- CrTaS2Se2 (P3m1): r2SCAN+rVV10 mean atomic volume 19.3 A^3/atom